r²SCAN+rVV10 on rescaled r²SCAN geometries gives C trapped at a vacancy of Si in IrSi (iridium silicide) [Pnma] (relative to the defect-free crystal, C adjacent to 4 Ir, CH4 as C source and H2 as by-product, pure Si as reservoir for the removed Si) (remark: not checked against measurements) an energy of solution ΔE_sol (ZPE not included) of 5.45 eV and a solution energy including r2SCAN zero-point energy of 4.87 eV.